Simulation summary

| formula | space group | functional | K0 [GPa] |
|---|---|---|---|
| Ti₅MoAl₂C₄ | P3m1 | GGA-PBEsol | 180 |